* orthorhombic Ho(SeO3)Cl (Pnma, no. 62), at 600 K: r2SCAN frequency below which heat is carried in 100 nm grains (50%) 46 cm-1, frequency below which heat is carried in 100 nm grains (90%) 202 cm-1
* Zr2Al4C5 (R-3m): r2SCAN percent change of axes for 1 percent of volume (a) 0.32, percent change of axes for 1 percent of volume (c) 0.36
* monoclinic Sr2SnO2Se2 (C2/m, no. 12), at 300 K: r2SCAN median free path (heat carriers) 18 nm, median speed (heat carriers) 2.2 km/s, median lifetime (heat carriers) 8.1 ps
* orthorhombic Li2ZnGeO4 (Pmn21, no. 31): r2SCAN rms displacement at 298 K (Li, a) 0.102 Å, rms displacement at 298 K (Li, b) 0.098 Å, rms displacement at 298 K (Li, c) 0.105 Å, rms displacement at 298 K (Zn, a) 0.077 Å, rms displacement at 298 K (Zn, b) 0.089 Å, rms displacement at 298 K (Zn, c) 0.087 Å